Calculated properties

formula & case & functional & remark & result \\
\hline
gaseous TaF4(OiPr) & name: tetrafluoro(isopropoxo)tantalum & binary-encounter-Bethe (BEB) theory on Hartree-Fock orbitals with an ωB97M-V threshold & not checked against measurements & electron-impact ionization rate coefficient (Maxwellian electrons, kT = 2 eV) 6e-17 m³/s; electron-impact ionization rate coefficient (Maxwellian electrons, kT = 3 eV) 8.4e-16 m³/s; electron-impact ionization rate coefficient (Maxwellian electrons, kT = 5 eV) 8.8e-15 m³/s \\
gaseous SiBr2 & name: dibromosilylene & binary-encounter-Bethe (BEB) theory on G0W0 levels//ωB97X-D3(BJ) & not checked against measurements & electron-impact ionization rate coefficient (Maxwellian electrons, kT = 2 eV) 4.6e-16 m³/s; electron-impact ionization rate coefficient (Maxwellian electrons, kT = 3 eV) 3.7e-15 m³/s; electron-impact ionization rate coefficient (Maxwellian electrons, kT = 5 eV) 2.2e-14 m³/s; electron-impact ionization rate coefficient (Maxwellian electrons, kT = 10 eV) 1e-13 m³/s \\
gaseous Zn(tBu)2 & name: bis(tert-butyl)zinc & binary-encounter-Bethe (BEB) theory on G0W0 levels//ωB97X-D3(BJ) & not checked against measurements & electron-impact ionization rate coefficient (Maxwellian electrons, kT = 2 eV) 8.1e-16 m³/s; electron-impact ionization rate coefficient (Maxwellian electrons, kT = 3 eV) 5.9e-15 m³/s; electron-impact ionization rate coefficient (Maxwellian electrons, kT = 5 eV) 3.7e-14 m³/s; electron-impact ionization rate coefficient (Maxwellian electrons, kT = 10 eV) 1.9e-13 m³/s \\
gaseous Co(EtCp)(OH) & name: (ethylcyclopentadienyl)(hydroxo)cobalt & binary-encounter-Bethe (BEB) theory on G0W0 levels//ωB97X-D3(BJ) & not checked against measurements & electron-impact ionization rate coefficient (Maxwellian electrons, kT = 2 eV) 6.9e-16 m³/s; electron-impact ionization rate coefficient (Maxwellian electrons, kT = 3 eV) 4.9e-15 m³/s; electron-impact ionization rate coefficient (Maxwellian electrons, kT = 5 eV) 3e-14 m³/s; electron-impact ionization rate coefficient (Maxwellian electrons, kT = 10 eV) 1.5e-13 m³/s \\
gaseous Te(SMe)2 & name: bis(methanethiolato)tellurium & binary-encounter-Bethe (BEB) theory on G0W0 levels//ωB97X-D3(BJ) & not checked against measurements & electron-impact ionization rate coefficient (Maxwellian electrons, kT = 2 eV) 1.3e-15 m³/s; electron-impact ionization rate coefficient (Maxwellian electrons, kT = 3 eV) 7.9e-15 m³/s; electron-impact ionization rate coefficient (Maxwellian electrons, kT = 5 eV) 4.1e-14 m³/s; electron-impact ionization rate coefficient (Maxwellian electrons, kT = 10 eV) 1.8e-13 m³/s \\
gaseous SiCl3(OMe) & name: trichloro(methoxy)silane & binary-encounter-Bethe (BEB) theory on G0W0 levels//ωB97X-D3(BJ) & not checked against measurements & electron-impact ionization rate coefficient (Maxwellian electrons, kT = 2 eV) 2.1e-16 m³/s; electron-impact ionization rate coefficient (Maxwellian electrons, kT = 3 eV) 2.3e-15 m³/s; electron-impact ionization rate coefficient (Maxwellian electrons, kT = 5 eV) 1.8e-14 m³/s; electron-impact ionization rate coefficient (Maxwellian electrons, kT = 10 eV) 1.1e-13 m³/s \\
gaseous SiClBrI2 & name: bromochlorodiiodosilane & binary-encounter-Bethe (BEB) theory on G0W0 levels//ωB97X-D3(BJ) & not checked against measurements & electron-impact ionization rate coefficient (Maxwellian electrons, kT = 2 eV) 7.8e-16 m³/s; electron-impact ionization rate coefficient (Maxwellian electrons, kT = 3 eV) 6.2e-15 m³/s; electron-impact ionization rate coefficient (Maxwellian electrons, kT = 5 eV) 3.8e-14 m³/s; electron-impact ionization rate coefficient (Maxwellian electrons, kT = 10 eV) 1.8e-13 m³/s \\
gaseous VO(OH) & name: hydroxooxovanadium & binary-encounter-Bethe (BEB) theory on Hartree-Fock orbitals with an ωB97M-V threshold & not checked against measurements & electron-impact ionization rate coefficient (Maxwellian electrons, kT = 2 eV) 1.9e-16 m³/s \\
gaseous CrS & name: chromium monosulfide & binary-encounter-Bethe (BEB) theory on Hartree-Fock orbitals with an ωB97M-V threshold & not checked against measurements; its ionization threshold is unsure; spin-contaminated & electron-impact ionization rate coefficient (Maxwellian electrons, kT = 2 eV) 7.6e-16 m³/s; electron-impact ionization rate coefficient (Maxwellian electrons, kT = 3 eV) 4.2e-15 m³/s \\